{"compound": "L12-ordered Au3Cu", "method": "PBEsol", "density of states within about 0.2 eV of the Fermi energy [states/eV per atom]": 0.316, "Fermi-surface average of vF [10⁵ m/s]": 8.232}
{"compound": "bcc potassium(110) surface", "system": "14.8 Å film", "method": "LDA", "density of states within about 0.2 eV of the Fermi energy [states/eV per atom]": 0.796}
{"compound": "WSTe", "space_group": "Pm", "system": "sheet, 1 layer", "method": "vdW-DF-cx", "remark": "doubtful", "density of states within about 0.2 eV of the Fermi energy [states/eV per atom]": 0.196}
{"compound": "orthorhombic LaGaSb2", "space_group": "C2221, No. 20", "method": "r²SCAN", "remark": "doubtful", "density of states within about 0.2 eV of the Fermi energy [states/eV per atom]": 0.199}
{"compound": "trigonal Al2Cu", "space_group": "P-3m1, No. 164", "method": "PBE", "density of states within about 0.2 eV of the Fermi energy [states/eV per atom]": 0.230, "Fermi-surface average of vF [10⁵ m/s]": 10.41}
{"compound": "monoclinic barium pernitride (BaN2)", "space_group": "C2/c, No. 15", "method": "PBE", "density of states within about 0.2 eV of the Fermi energy [states/eV per atom]": 0.448}
{"compound": "hexagonal niobium disilicide(0001) surface", "system": "11.0 Å film", "method": "PBEsol", "density of states within about 0.2 eV of the Fermi energy [states/eV per atom]": 0.750}
{"compound": "tetragonal TaNiAl2", "space_group": "I-4m2, No. 119", "method": "PBE", "density of states within about 0.2 eV of the Fermi energy [states/eV per atom]": 0.749, "Fermi-surface average of vF [10⁵ m/s]": 3.217}
{"compound": "hexagonal sodium (Na)", "space_group": "P63/mmc, No. 194", "system": "(0001) face, 12.4 Å film", "method": "PBEsol+D3(BJ)", "density of states within about 0.2 eV of the Fermi energy [states/eV per atom]": 0.480}
{"compound": "γ-TiCu", "space_group": "P4/nmm", "method": "PBE", "density of states within about 0.2 eV of the Fermi energy [states/eV per atom]": 0.616, "Fermi-surface average of vF [10⁵ m/s]": 3.634}
{"compound": "orthorhombic WMo(010) surface", "space_group": "Cmmm, No. 65", "system": "11.1 Å film", "method": "PBE", "density of states within about 0.2 eV of the Fermi energy [states/eV per atom]": 0.733}
{"compound": "tetragonal BaPtSi3(100) surface", "space_group": "I4mm, No. 107", "system": "4.4 Å film", "method": "PBE", "density of states within about 0.2 eV of the Fermi energy [states/eV per atom]": 0.547}